amorphous W71Mg29 by r2SCAN (remark: a learned potential made the glass; the alloy has partly unmixed; some cells are partly ordered) → c_v (harmonic, 500 K) 0.177 J/g·K, c_v (harmonic, 600 K) 0.179 J/g·K
a-Zr–Ta–O (29.5 at.% Zr, 3.3 at.% Ta and 67.2 at.% O) by r²SCAN+rVV10 (remark: a learned potential made the glass) → c_v (harmonic, 500 K) 0.511 J/g·K, c_v (harmonic, 600 K) 0.528 J/g·K